formula & symmetry & functional & result \\
\hline
EuSc3(BO3)4 & C2/c & DFT-r2SCAN & electron density-of-states effective mass 13 m_0; effective DOS N_c (T = 300 K) 1.2e+21 per cm³; energy offset of the next same-spin conduction band 0.00 eV; absolute energy difference between the majority- and minority-spin conduction band edges 4.00 eV; hole effective mass 4.1 m_0; m_dh* 4.0 m_0 \\
Na2ICl & R-3m & r2SCAN+rVV10 & electron density-of-states effective mass 0.37 m_0; effective DOS N_c (T = 300 K) 5.7e+18 per cm³; energy separation to the next conduction band 2.05 eV; hole effective mass 1.6 m_0; m_dh* 4.4 m_0; effective density of states at the valence band edge at 300 K 2.4e+20 per cm³ \\